DFT results

- Cs2Li2NpS4 (C2/m): r2SCAN+rVV10 nearest neighbours (Li–S) 2.41 Å, nearest neighbours (Np–S) 2.69 Å, nearest neighbours (Cs–S) 3.52 Å
- Sr2SBr2 (P-3m1, no. 164): r2SCAN+rVV10 energy of formation -2.40 eV per atom
- Mg2ZnF6 (Pnnm): r2SCAN mean Bader charge (Mg) 1.80 e, mean Bader charge (Zn) 1.51 e, mean Bader charge (F) -0.85 e
- NaBiMoO4(SO4) (I-4, no. 82): r2SCAN mean electron mass 1.80 electron masses
- Fr2Th(AsO4)2 (I41/amd): r2SCAN energy above hull 0.0 meV/atom, density 6.20 g/cm³, formation energy with spin-orbit coupling -2.263 eV/atom
- C8H7N3OS (P21/c, no. 14): r2SCAN+rVV10 computed band gap 2.18 eV
- RaOsF6 (R-3m): r2SCAN nearest neighbours (Os–F) 1.95 Å, nearest neighbours (Ra–F) 2.86 Å
- CaPdGa (P-62m, no. 189): r2SCAN plasma frequency 4.69 eV, rms Fermi velocity 5.58 ×10⁵ m/s, resistivity times mean free path 13.5 ×10⁻¹⁶ Ω m², lowest plasma frequency 4.42 eV, highest plasma frequency 4.82 eV, resistivity times mean free path along best axis 13.1 ×10⁻¹⁶ Ω m²
- KTlCdF4 (I4mm, no. 107): r2SCAN mean Bader charge (K) 0.90 e, mean Bader charge (Tl) 0.86 e, mean Bader charge (Cd) 1.48 e, mean Bader charge (F) -0.81 e
- BaFeN3 (Cmcm, no. 63): r2SCAN largest spin moment within a sphere 2.45 μB
- K2MgAu4S4 (Ibam): r2SCAN energy of formation -0.84 eV per atom
- IrZn2 (I4/mmm, no. 139): r2SCAN absorption of a small sphere in water (400 to 700 nm) 17 μm²/μm³, absorption of a small sphere in water (700 to 1350 nm) 6.2 μm²/μm³
- Cu2HgSiTeS3 (Cm, no. 8): r2SCAN with spin–orbit coupling r2SCAN gap with the coupling 0.52 eV
- TaNbS4 (Pm, no. 6): r2SCAN+rVV10 hole density of states mass 4.2 m_e, effective density of valence states at 300 K 2.2e+20 per cm³, distance to the next valence band of its spin 0.23 eV
- Sc2TiCo2 (C2/c, no. 15): r2SCAN field gradient Vzz (Sc) 2.56 ×10²¹ V/m², field gradient's asymmetry (Sc) 0.81, quadrupole coupling size (Sc) 13.6 MHz, highest NQR line (Sc) 2.71 MHz, field gradient Vzz (Ti) -3.83 ×10²¹ V/m², field gradient's asymmetry (Ti) 0.68
- Zr8Cu3Zn (P4/mmm, no. 123): r2SCAN shear modulus 45.3 GPa, Young's modulus 120 GPa, Poisson ratio 0.32, density 6.97 g/cm³, hydrostatic bulk modulus 111 GPa, universal anisotropy index 0.77
- CmAt3 (R-3, no. 148): r2SCAN+rVV10 mean Bader basin volume (Cm) 22.4 Å³, mean Bader basin volume (At) 54.3 Å³
- HgCdF6 (R-3, no. 148): HSE06 sizes of the largest moments within atomic spheres (Hg) 0.60 μB, sizes of the largest moments within atomic spheres (F) 0.23 μB
- Sc4CoZn (F-43m): r2SCAN nearest neighbours (Sc–Co) 2.54 Å, nearest neighbours (Zn–Zn) 2.70 Å, nearest neighbours (Sc–Zn) 3.01 Å
- K3Pr2HoTe6 (C2/m, no. 12): r2SCAN+rVV10 mean Bader basin volume (K) 22.3 Å³, mean Bader basin volume (Pr) 22.2 Å³, mean Bader basin volume (Ho) 17.7 Å³, mean Bader basin volume (Te) 51.4 Å³
- Sc8IrPd2 (C2/m): r2SCAN permittivity at 633 nm (ε1) 1.1, permittivity at 633 nm (ε2) 16
- K3CrNp3S8 (R-3m, no. 166): r2SCAN+rVV10 band centre from the Fermi level (filled shells, Np 5f) -1.03 eV, electrons per atom (filled shells, S 3p) 4.7, band centre from the Fermi level (filled shells, S 3p) -3.20 eV
- SbCNS3F6 (P-1, no. 2): r2SCAN+rVV10 mean electron mass 15.00 electron masses
- Ca2Cu2HfS5 (C2/m): r2SCAN shifted to the HSE06 gap refractive index at long wavelengths 2.70, electronic permittivity 7.28, refractive index at 589 nm 2.86, birefringence at long wavelengths 0.181, birefringence at 589 nm 0.240, onset of direct absorption at 1 per μm 1.27 eV
- CdZnO2 (R3m, no. 160): r2SCAN with spin–orbit coupling valence spin splitting 0.00 meV, valence spin splitting coefficient α 0.25 eV Å, conduction spin splitting 0.00 meV, conduction spin splitting coefficient α 0.13 eV Å
- L12 trinickel silicide: r2SCAN bulk modulus 241 GPa
- ZrAuAl (P63mc, no. 186): r2SCAN elastic constant (C11) 238 GPa, elastic constant (C12) 98.4 GPa, elastic constant (C13) 75.5 GPa, elastic constant (C33) 175 GPa, elastic constant (C44) 83.0 GPa
- Ca2Pt4Zn3 (Cmce, no. 64): r2SCAN plasma frequency 3.43 eV, rms Fermi velocity 4.94 ×10⁵ m/s, resistivity times mean free path 22.3 ×10⁻¹⁶ Ω m², lowest plasma frequency 3.11 eV, highest plasma frequency 3.64 eV, resistivity times mean free path along best axis 20.0 ×10⁻¹⁶ Ω m²
- PdTi2S4 (Fd-3m): r2SCAN plasma frequency 1.35 eV, rms Fermi velocity 2.44 ×10⁵ m/s, resistivity times mean free path 70.7 ×10⁻¹⁶ Ω m²
- CdFe2I6Cl2 (P-3, no. 147): HSE06 sizes of the largest moments within atomic spheres (Fe) 3.77 μB, sizes of the largest moments within atomic spheres (Cl) 0.19 μB, sizes of the largest moments within atomic spheres (I) 0.10 μB
- Mg6Ag2Zn (Immm): r2SCAN mean Bader basin volume (Mg) 9.1 Å³, mean Bader basin volume (Ag) 41.4 Å³, mean Bader basin volume (Zn) 43.8 Å³
- Sc3Pt2In (P4/mmm, no. 123): r2SCAN volume 19.4 Å³ per atom